First-principles data

[r2SCAN+rVV10] 1,3-dimethylimidazol-2-ylidene adsorbed on α-cristobalite SiO2(101) with 4.9 single silanols per nm², coverage 0.61 per nm², reacted: C5H9N2 (with H from the surface, unbound) (remark: this method missed its lab check): energy change on reactive adsorption of the gas-phase molecule (negative if exothermic) = -1.76 eV
[RPBE-D3//r2SCAN+rVV10] OH adsorbed on Si(100)-(2×1), with one OH and one H on each dimer, and every OH on the same side of the row, coverage 0.85 per nm², reacted: its O on 2 Si, inserted into a surface bond, and in the surface 1 Si-Si bond opened (remark: not checked against measurements; electrons probably enter the slab's conduction band, so it's sensitive to the cell and method; other products may be lower): energy change on reactive adsorption of the gas-phase molecule (negative if exothermic) = -2.55 eV